{"formula": "polar orthorhombic (Pca21) ZrO2 with Sr on 6.25% of the cation sites and Mo on 6.25% of the cation sites", "case": "stress-free, one quasi-random Zr28Sr2Mo2O64 cell, uniform polarization reversal through the tetragonal structure", "xc": "DFT-r2SCAN", "remark": "not checked against measurements", "E_reversed − E_initial (dopants fixed in place) [meV per formula unit]": -12.4, "P_s along c (ΔP/2) [μC/cm2]": 38.7}
{"formula": "pristine Co(0001)", "case": "C atom (bonded to H, O and C, and to Co of the surface) of intact adsorbed butanal, at a coverage of 1.19/nm²", "xc": "r2SCAN+rVV10", "carbon–hydrogen bond length [Å]": 1.09, "carbon–oxygen bond length [Å]": 1.37, "d(C–C) [Å]": 1.50, "carbon–cobalt bond distance to the surface [Å]": 1.99, "vertical distance above the highest heavy atom of the adsorbate-free surface [Å]": 2.1}
{"formula": "amorphous ternary oxide containing gallium and zinc in a mole ratio of 1 to 2", "case": "Zn atom (bonded to 4 O; 3.38 Å from the defect) at an O vacancy holding two H (charge +2; as one H on metal and a hydroxyl; the missing O was bonded to 1 Ga and 3 Zn; nearest metals Ga at 1.7 Å, Zn at 2.3 Å, Zn at 2.8 Å, Zn at 3.0 Å and Zn at 3.4 Å)", "xc": "LAK on r2SCAN geometries", "remark": "such values missed their lab check; a learned potential made the glass", "⁶⁷Zn NMR quadrupolar coupling parameter C_Q [MHz]": -14.4}
{"formula": "amorphous In-Ga-Zn oxide (In:Ga:Zn = 2:1:1)", "case": "In atom (bonded to 5 O; 3.88 Å from the defect) at an O vacancy holding one H (charge +1; as H on metal; the missing O was bonded to 1 In, 2 Ga and 1 Zn; nearest metals Ga at 1.8 Å, Zn at 1.8 Å, In at 2.2 Å, Ga at 2.9 Å and In at 3.7 Å)", "xc": "LAK on r2SCAN geometries", "remark": "such values missed their lab check, which had only other elements; a learned potential made the glass", "C_Q(¹¹⁵In) [MHz]": -219}
{"formula": "α-cristobalite SiO2(101) with 4.9 single silanols per nm²", "case": "etch step (*CH2)(*O)2SiF + H(g) → (*CH2)(*O)SiF• + *OH (H• breaking the Si-O back bond, from the O side; CH2 in place of one of the site's O neighbours), 1.63 nm² cell", "xc": "RPBE//r2SCAN+rVV10", "remark": "not checked against measurements", "energy of reaction (infinitely separated reactants to product) [eV]": 1.11}
{"formula": "bare Mo(110) surface", "case": "band of the antisymmetric deformation of CH3 bonded to N (the lower in wavenumber of 2 such; 2 modes per cell) at the reacting site before the step NMe2* → MeN=CH2* + H* (earlier: NMe2 is adsorbed alone), cell area 1.1 nm²", "xc": "r2SCAN+rVV10", "remark": "such values missed their lab check in r2SCAN+rVV10", "ν̃_harm of the band's lowest-wavenumber component [cm⁻¹]": 1374, "highest harmonic frequency in the band [cm⁻¹]": 1390}
{"formula": "amorphous ternary oxide containing gallium and zinc in a mole ratio of 1 to 1", "case": "O atom (neighbours Ga at 1.87 Å (which has 4 O), Ga at 1.89 Å (4 O), Ga at 1.91 Å (3 O); 2.98 Å from the defect) at an O vacancy (charge 0; the missing O was bonded to 1 Ga and 2 Zn; nearest metals Ga at 1.4 Å, Zn at 1.5 Å, Zn at 1.8 Å, Ga at 3.3 Å and Ga at 3.4 Å)", "xc": "HSE06 ΔSCF on r2SCAN geometries", "remark": "not checked against measurements; a learned potential made the glass", "O 1s chemical shift in binding energy, referenced to the average of all O sites in the defect-free film [eV]": 0.49}
{"formula": "germanium at the coincidence-lattice interface between Ru(0001) and the Si-terminated (111) face of cubic 3C-SiC", "case": "solute occupying an Ru site 1.2 Å from the interface plane, one per 0.76 nm², surface cells matched 4:3, rotated by 30°, SiC strained 1.4% and 1.4%", "xc": "DFT-r2SCAN", "remark": "not checked against measurements; an idealized interface, with no sites tried inside the SiC", "impurity segregation energy with respect to the substitutional position in bulk Ru (negative = attractive) [eV]": -0.54}